First-principles data

rev-vdW-DF2//r²SCAN+rVV10 gives the reaction O-H* + MoCl5 → O-MoCl4* + HCl at a full inhibitor layer of ethanol (bound by EtOH + OH* → C2H5O* + H2O; 3.4 per nm²) on amorphous WO3 surface bearing 4.1 OH groups per square nanometer, a model of the native oxide on W metal (supercell area of 1.46 nm²) (remark: not checked against measurements; a surface atom is drawn up, over an unknown barrier; from a constrained structure, not a true saddle; one patch of a glass that a learned potential made; the products lie above the transition state) a ΔE‡ relative to the separated reactants of -0.49 eV and a shift of the transition-state energy by the inhibitor, inhibited less uninhibited surface, each at its best site of -0.39 eV.
transition-state theory on r²SCAN+rVV10 gives H2 adsorbed on amorphous Si3N4 with 4.3 NH2 and 4.3 NH per nm², carrying the product of N-H* + CoCp2 → N-Co(C5H5)* + CpH (1.16 nm² cell) (remark: not checked against measurements; a bond of the adsorbed molecule is much longer than in the gas; includes a rearrangement of the surface; one patch of a glass that a learned potential made; the precursor's own reaction is doubtful; the reference surface relaxed to a lower form; the slab has a lower form) an Ea(molecular desorption, 250 °C) in the Arrhenius rate law of 0.28 eV, a log10 of the pre-exponential factor for molecular desorption in s⁻¹ at 250 °C of 15.7, a log10 of the molecular desorption rate constant in s⁻¹ at 150 °C of 12.3 and a log10 of the molecular desorption rate constant in s⁻¹ at 250 °C of 13.0.
rev-vdW-DF2//r²SCAN+rVV10 predicts that bis(ethylcyclopentadienyl)ruthenium adsorbed on a full inhibitor layer of benzaldehyde (bound by benzaldehyde → benzaldehyde*; 2.2 per nm²), less one molecule per cell, on TiN (100), bare (supercell area of 1.78 nm²) (remark: not checked against measurements) has an adsorption energy for molecular (undissociated) adsorption, negative if favorable of -1.36 eV.
transition-state theory on rev-vdW-DF2//r²SCAN+rVV10 (no better than guessing on published processes) predicts that the initial uptake of bis(cyclopentadienyl)ruthenium with no inhibitor on (2×1)-reconstructed Si0.5Ge0.5(100) with every dimer atom capped by one H, versus a-SiO2 bearing 4.1 OH nm⁻² (precursor supplied at 10 Pa) (remark: this method missed its lab check on sticking probabilities; first steps on ideal surfaces, not a film's selectivity; one patch of a glass that a learned potential made; the slab has a lower form; this approach missed its lab check on selectivity) has a log10[R(H/SiGe)/R(SiO2)] at T = 150 °C of 0.2, a log10[R(H/SiGe)/R(SiO2)] at T = 250 °C of -0.6 and a log10[R(H/SiGe)/R(SiO2)] at T = 350 °C of -1.1.
r²SCAN+rVV10 gives tris(acetylacetonato)ruthenium adsorbed on clean tungsten (110) surface (supercell area of 1.48 nm²) (remark: crowded by its periodic images; the adsorbed molecule has a nearly broken bond) a nearest-neighbor distance from the molecule's O to surface W of 1.99 Å, a nearest-neighbor distance from the molecule's Ru to surface W of 2.65 Å, a nearest-neighbor distance from the molecule's C to surface W of 2.25 Å, a maximum Ru-O bond elongation upon adsorption of 110 % and a net QTAIM (Bader) charge of the adsorbed species of -3.24 e.
transition-state theory on rev-vdW-DF2//r²SCAN+rVV10 gives MoCl5 adsorbed on a full inhibitor layer of (dimethylamino)dimethyl(octyl)silane (bound by SiMe2(nOct)(NMe2) + H* → SiC10H23* + C2H7N; 2.8 per nm²), less one molecule per cell, on amorphous SiO2 with 4.1×10¹⁴ OH/cm² (1.45 nm² supercell, gas pressure 10 Pa) (remark: not checked against measurements; a better pose may have been missed; one patch of a glass that a learned potential made; the reference layer relaxed to a lower form; the slab has a lower form; with estimated vibrations) a log10(θ) at adsorption-desorption equilibrium for the intact molecule, 400 °C, reactions ignored of -9.0.
transition-state theory on r²SCAN+rVV10 gives the reaction Ge-H* + MoOCl4 → Ge-(MoOCl4·H)* on Si0.5Ge0.5(100) whose mixed Si-Ge dimers bear OH on Si and H on Ge, on alternating sides of the row (1.22 nm² supercell, gas pressure 10 Pa) (remark: this method missed its lab check on sticking probabilities; an electron probably moves on adsorption; one random arrangement of the alloy; the product can fall back, so it assumes a further step that takes 1 s; with estimated vibrations) a log10 of the net turnover frequency in s⁻¹ at 150 °C, neglecting competing reactions of -13.8, a log10 of the net turnover frequency in s⁻¹ at 250 °C, neglecting competing reactions of -11.4, a log10 of the net turnover frequency in s⁻¹ at 350 °C, neglecting competing reactions of -9.9 and a log10 of the net turnover frequency in s⁻¹ at 450 °C, neglecting competing reactions of -9.5.
transition-state theory on rev-vdW-DF2//r²SCAN+rVV10 gives bis(cyclopentadienyl)ruthenium adsorbed on HfO2 (amorphous, bare surface) (1.19 nm² supercell, gas pressure 10 Pa) (remark: this method missed its lab check on desorption; one patch of a glass that a learned potential made) a log10(θ) at adsorption-desorption equilibrium for the intact molecule, 250 °C, reactions ignored of -4.3.
optB88-vdW//r²SCAN+rVV10 gives Si(NCO)4 adsorbed on a full inhibitor layer of aniline (bound by aniline → C6H6N* + ½ H2; 5.4 per nm²) on clean copper (111) surface (supercell area of 1.48 nm²) (remark: not checked against measurements) an adsorption energy for molecular (undissociated) adsorption, negative if favorable of -0.57 eV.
r²SCAN+rVV10 predicts that bis(ethylcyclopentadienyl)ruthenium adsorbed on a full inhibitor layer of (dimethylamino)trimethylsilane (bound by SiMe3(NMe2) → SiC5H14N* + ½ H2; 2.0 per nm²) on pristine tetragonal W2N(001) adopting the β-Mo2N structure (supercell area of 1.46 nm²) (remark: not checked against measurements; its electronic state is in doubt; the slab has a lower form) has an adsorption energy for molecular (undissociated) adsorption, negative if favorable of -1.06 eV.
optB88-vdW//r²SCAN+rVV10 gives the reaction RuCp2 → Ru(C5H5)* + C5H5* (RuCp2 = bis(cyclopentadienyl)ruthenium) on native oxide of molybdenum, modeled as amorphous MoO3 with 4.1 OH per nm² (supercell area of 1.46 nm²) (remark: r2SCAN+rVV10 missed its lab check on barriers; a higher saddle may lie on the way; a lower path may exist; one patch of a glass that a learned potential made; the path was followed in a higher electronic state; the saddle covers only part of the step) a ΔE‡ relative to the separated reactants of 1.43 eV.
transition-state theory on r²SCAN+rVV10 gives the reaction F* + Hf(MeCp)2Me(OMe) → Me* + Hf(MeCp)2F(OMe) (Hf(MeCp)2Me(OMe) = methoxo(methyl)bis(methylcyclopentadienyl)hafnium) on a-Al2O3 with 7.2 F/nm² (2.22 nm² supercell, gas pressure 10 Pa) (remark: this method missed its lab check on sticking probabilities; a lower path may exist; an unconfirmed saddle; one patch of a glass that a learned potential made; the slab has a lower form; with estimated vibrations) a log10 of the frequency factor for reaction of the adsorbed molecule in s⁻¹ at 250 °C of 12.1 and a log10 k_fwd (k_fwd in s⁻¹, adsorbed reactant) at 250 °C of -2.8.
transition-state theory on optB88-vdW//r²SCAN+rVV10 predicts that the reaction [C4H9S]* + MoCl5 → Cl* + [C4H9S]MoCl4 at a full inhibitor layer of butanethiol (bound by BuSH → C4H9S* + H*; 3.6 per nm²) on bare CoSi2(111), ending in a Si-Co-Si trilayer (1.10 nm² cell, gas at 10 Pa) (remark: not checked against measurements; each molecule is taken to wait as the bound ion; other bonds change too; the adsorbed precursor is ionized, so this holds only at about one per cell; with estimated vibrations) has a log10 of the net turnover frequency in s⁻¹ at 250 °C, neglecting competing reactions of -7.4, a log10 of the net turnover frequency in s⁻¹ at 400 °C, neglecting competing reactions of -3.7 and a log10 of the net turnover frequency in s⁻¹ at 550 °C, neglecting competing reactions of -3.1.
HSE06-D3(BJ)//r²SCAN+rVV10 predicts that H2 adsorbed on amorphous Ta2O5 with an OH density of 4.7 per nm², holding the product of O-H* + MoO2Br2 → O-MoO2Br* + HBr (supercell area of 1.27 nm²) (remark: not checked against measurements; one patch of a glass that a learned potential made; the precursor's own reaction is doubtful; the reference surface relaxed to a lower form; the slab has a lower form) has an adsorption energy for molecular (undissociated) adsorption, negative if favorable of -0.13 eV.
transition-state theory on HSE06-D3(BJ)//r²SCAN+rVV10 gives the reaction Ru(cymene)(C6H7)* + H2 → RuH(C6H7)(cymene·H)* on Cu2O(100) with 5.6 bridging OH per nm² (a model of copper's native oxide), carrying the product of Ru(cymene)(chd) → C16H21Ru* + H* (by C-H scission, and then H2O leaves to the gas, taking the surface's OH with it) (1.43 nm² cell, gas at 10 Pa) (remark: not checked against measurements; a lower path may exist; the precursor's own reaction is doubtful; the product can fall back, so it assumes a further step that takes 1 s; with estimated vibrations) a log10 of the net turnover frequency in s⁻¹ at 150 °C, neglecting competing reactions of -21.1, a log10 of the net turnover frequency in s⁻¹ at 250 °C, neglecting competing reactions of -19.0, a log10 of the net turnover frequency in s⁻¹ at 350 °C, neglecting competing reactions of -17.6 and a log10 of the net turnover frequency in s⁻¹ at 450 °C, neglecting competing reactions of -16.6.
transition-state theory on rev-vdW-DF2//r²SCAN+rVV10 (no better than guessing on published processes) predicts that the initial uptake of (2,4-dimethylpentadienyl)(ethylcyclopentadienyl)ruthenium with no inhibitor on bare Ru(0001) vs. a-TiO2 (4.1 OH/nm²) (precursor supplied at 10 Pa) (remark: this method missed its lab check on sticking probabilities; first steps on ideal surfaces, not a film's selectivity; one patch of a glass that a learned potential made; this approach missed its lab check on selectivity; uptake on Ru(0001) may be too high; uptake on TiO2 is rough) has a log10 uptake rate on Ru(0001) minus log10 uptake rate on TiO2 at 150 °C of 3.4, a log10 uptake rate on Ru(0001) minus log10 uptake rate on TiO2 at 250 °C of 3.1 and a log10 uptake rate on Ru(0001) minus log10 uptake rate on TiO2 at 350 °C of 3.5.